Calculated properties

LDA gives Zr2Ag2AlGa (P-6m2) (remark: doubtful: it includes the strain energy of another functional's geometry) an E_mix (ref. ZrAgAl and ZrAgGa, both P-6m2) of -0.921 meV per atom.